## Si<sub>2</sub>GeSn (No. 156), +1.5% uniaxial strain along [11-20]
GFN1-xTB (tight binding) results
energy relative to the unstrained cell: 1.325 meV/atom
uniaxial stress, positive in tension: 1.137 GPa

## Co2Au3 (R-3m)
EAM (force field) results
shear modulus (Hill average): 43.94 GPa
Young's modulus (Hill average): 121.7 GPa
elastic constant C11: 250.8 GPa
elastic constant C12: 148.8 GPa
elastic constant C13: 133.2 GPa
elastic constant C33: 254.2 GPa

## TiSn<sub>3</sub>O<sub>8</sub> (No. 3)
DFT-PBE results
formation energy: -1.80 eV per atom

## SnCdSeTe (No. 160), on the lattice of SnZnSeTe
PBE+D3(BJ) results
mean distance to the nearest neighbour: 2.750 Å
mean distance from the Cd site to its 4 nearest neighbours: 2.753 Å

## ScGe<sub>2</sub>TaO<sub>6</sub> (No. 225), at 1.5 GPa
DFT-PBE results
remark: doubtful
hole mass (harmonic mean over directions): 1.624 m_e

## In<sub>4</sub>Ga<sub>3</sub>P<sub>6</sub>As (No. 8)
PET-OMat-S (machine-learned potential) results
formation energy: -0.29 eV per atom

## sodium peroxide (No. 71), -2.4% biaxial strain in the (010) plane
DFT-PBEsol results
mean electron effective mass: 0.75 electron masses

## Rh<sub>5</sub>Co<sub>2</sub>Zn<sub>5</sub>C<sub>3</sub> (No. 51)
DFT-PBE results
volume: 11.9 Å³ per atom

## ZrHfO<sub>4</sub> (No. 11)
DFT-PBE results
formation energy: -3.50 eV per atom

## PbSi<sub>7</sub>C<sub>8</sub> (No. 160), +1% biaxial strain in the (0001) plane, other dimensions held
DFT-PBEsol results
energy relative to the unstrained cell: 3.378 meV/atom
mean in-plane stress, positive in tension: 5.046 GPa

## aluminum nitride
GW (G0W0 from PBE) results
theoretical smallest direct gap: 5.495 eV
experimental value: band gap 6.2 eV (wurtzite, 298 K)

## HfSnSe<sub>4</sub> (No. 10)
PBE+D3(BJ) results
density of states at the Fermi level: 0.242 states/eV per atom

## TiRuO<sub>4</sub> (No. 113), -1% uniaxial strain along [001]
DFT-PBE results
density of states within about 0.4 eV of the Fermi level: 0.516 states/eV per atom
energy relative to the unstrained cell: 0.597 meV/atom
uniaxial stress, positive in tension: -1.789 GPa

## α-Sr<sub>3</sub>P<sub>2</sub>O<sub>8</sub> (No. 166), +2% uniaxial strain along [11-20]
DFT-PBEsol results
hole mass (harmonic mean over directions): 2.063 m_e
energy relative to the unstrained cell: 1.661 meV/atom
uniaxial stress, positive in tension: 2.126 GPa

## BaMoP<sub>2</sub>O<sub>8</sub> (No. 12)
DFT (LDA) results
remark: doubtful
density of states within about 0.4 eV of the Fermi level: 0.253 states/eV per atom
spin polarisation near the Fermi level: 91.80 %

## MgZnCl<sub>4</sub> (No. 12), +0.8% biaxial strain in the (100) plane
PBEsol+D3 results
volume: 20.9 Å³ per atom

## AsTe<sub>2</sub>I (No. 51)
PET-MAD-S 1.6 (machine-learned potential) results
formation energy: -0.06 eV per atom

## La<sub>2</sub>PdTi<sub>3</sub>O<sub>10</sub> (No. 119)
SevenNet-0 (machine-learned potential) results
bulk modulus: 109 GPa

## Al<sub>2</sub>SbBi (No. 160)
DFT-PBE results
volume: 31.6 Å³ per atom

## AgCu2Al (P-6m2)
DFT-PBEsol results
volume: 13.7 Å³ per atom

## MoSeTe (No. 164)
DFT (LDA) results
theoretical band gap: 0.42 eV

## LiNbO2 (P-6m2)
SevenNet-l3i5 (machine-learned potential) results
energy relative to the P63/mmc order: 486.4 meV/atom

## Ta<sub>2</sub>Nb<sub>3</sub>TiC<sub>6</sub> (No. 6)
DFT-PBEsol results
density of states within about 0.4 eV of the Fermi level: 0.335 states/eV per atom

## Dy3AlN (Pm-3m)
DFT-PBEsol results
net magnetic moment: 2.88 μB per atom

## CdS (P63/mmc)
DFT-PBE results
energy relative to the wurtzite structure: 177.6 meV/atom

## TaTiS<sub>2</sub>Se<sub>2</sub> (No. 156)
PBE+D3(BJ) results
density: 6.266 g/cm³
mean distance to the nearest neighbour: 2.487 Å
lattice constant a: 3.371 Å
lattice constant c: 24.29 Å
mean distance from the Ti site to its 6 nearest neighbours: 2.492 Å

## NaYBi<sub>6</sub> (No. 123), -3% biaxial strain in the (001) plane, other dimensions held
PET-OMAD-S (machine-learned potential) results
energy relative to the unstrained cell: 18.71 meV/atom
mean in-plane stress, positive in tension: -3.692 GPa

## CFTS (No. 42)
DFT (LDA) results
largest spin moment on one atom: 2.693 μB

## CaAgCoAs<sub>2</sub> (No. 119), -1% biaxial strain in the (001) plane
DFT (r2SCAN) results
density of states within about 0.4 eV of the Fermi level: 0.466 states/eV per atom
largest spin moment on one atom: 1.756 μB

## Ge<sub>5</sub>HfN<sub>8</sub> (No. 6)
PET-MAD-S 1.6 (machine-learned potential) results
volume: 13.1 Å³ per atom

## CsCl-type IrAl
DFT (r2SCAN) results
mean Fermi velocity: 5.017 10⁵ m/s

## MgZnSSe (No. 156), on the lattice of CdZnSSe
DFT (LDA) results
hole mass (harmonic mean over directions): 0.411 m_e